Calculated properties

* indium zinc oxide (amorphous, 5 In per 1 Zn), In atom (neighbours O at 2.10, 2.17, 2.20 and 2.23 Å; H at 1.75 Å; nearest metal In at 3.02 Å; 1.75 Å from the defect) at an O vacancy holding one H (charge -1; as H on metal; the missing O was bonded to 4 In; nearest metals In at 1.9 Å, In at 2.0 Å, In at 2.3 Å, In at 2.9 Å and Zn at 3.7 Å): r²SCAN (remark: not checked against measurements; a learned potential made the glass; it may ionize in a larger cell; metals trap two of the electrons, and in HSE06 such forms are almost never as stable as charge +1; without the cell's charged background, about 0.2 eV higher per unit of positive charge; with the core hole its sign may differ) In 1s XPS binding energy shift (initial-state approximation) referenced to the mean of all In sites in the defect-free film 0.01 eV, initial-state chemical shift of the In 1s XPS binding energy from the same atom's defect-free value 0.18 eV